Calculated properties

- Cu substituting for Al at the asymmetric 31° grain boundary (-5 -3 4)/(-3 2 1) in θ-CuAl2, 1.81 antisites per square nanometer, most stable of the structures examined: RPBE (remark: not checked against measurements) segregation energy from a substitutional site in bulk CuAl2 (negative if bound) (mean per antisite atom) -0.60 eV